DFT results

compound  space group  system  functional  remark  result
NiAs-type chromium antimonide  #194  (11-20) surface, 4.0 Å slab  LDA  -  total magnetic moment per atom 1.47 μ_B/atom
HfZrO4  Pc  F substituting for O (site 4 of 4), 12.5% F  PBE  doubtful: the run may have ended in a false, metastable or unconverged electronic or spin state  total spin moment per cell 0.000 μB; largest on-site spin moment 0.000 μB
Rh2 Ru5  #12  (100) surface, 13.2 Å slab  rev-vdW-DF2  -  E<sub>vac</sub> − E<sub>F</sub> 5.04 eV
Al1 Ga1 O3  -  (0001) surface slab, ~9 Å thick, outermost Ga replaced by Sc  PBE  -  CBM depth below vacuum 1.29 eV